| formula | symmetry | functional | energy of mixing from LaYO2 and LaScO2 in the R-3m structure [meV/atom] |
|---|---|---|---|
| ScY₂La₃O₆ | C2/m, monoclinic | PBEsol | 4.757 |